Calculated properties

Hf2Pd in I4/mmm (on the lattice of Hf2Cu) was studied in GGA-PBE, where its calculated band gap E$_{g}$ equals 0.00 eV.
zinc-blende aluminium arsenide in F$\bar{4}$3m was studied in GW (G0W0 from PBE), where its calculated band gap E$_{g}$ equals 2.03 eV. Measurements on AlAs (F-43m) find a band gap of 2.15 eV (zinc blende, 300 K, indirect).